Computed values

- V6Ni11B4C (space group C2/m): PBE formation energy -0.3 eV atom⁻¹
- CdZnSSe (space group P3m1), +0.75% biaxial strain in the (0001) plane: r2SCAN average volume per atom 24 Å3/atom